First-principles data

EuAuCd (No. 62) by r2SCAN => magnitude of the Au quadrupole coupling constant 283 MHz, highest Au NQR frequency 154 MHz
Ni2GeSe3 (No. 44) by r²SCAN + SOC => magnetic anisotropy constant K 0.065 MJ/m³, MCA energy 0.025 meV per magnetic atom
LiTaO2 (P63/mmc) by r²SCAN + SOC => Seebeck coefficient S (undoped, DOS scattering, 900 K) 1017 μV/K
GdNb2O6 (No. 2) by r2SCAN => VBM offset between the two spin channels 4.10 eV, spin splitting between the conduction band edges 0.12 eV
Zn2SnSiP4 (No. 82), Gd substitutional on Zn, site 2c at 0 0.5 0.25 by r²SCAN with HSE06 band edges => unpaired electron count excluding 4f shells at charge +1 0.00, unpaired electron count excluding 4f shells at charge 0 1, unpaired electron count excluding 4f shells at charge -1 0.00
Y3ONS2 (No. 12), antisite S on the O sublattice, in the growth that favours it most by r²SCAN with HSE06 band edges => energy of defect formation with the Fermi level at the gap centre 1.54 eV
C2/m CoGe(001) on P-4m2 AlGaAs2(001) [zincblende (100)] by r²SCAN+rVV10 (remark: this method failed a lab check: work of separation) => W_sep 2.15 J m-2
AuSn2P (R3m), 197Au Mössbauer spectrum by r2SCAN => quadrupole splitting ΔE_Q of Au -1.02 mm/s, electric field gradient (EFG) V_zz at gold nuclei -9.58 ×10²¹ V/m², EFG asymmetry parameter η at the Au site 0.00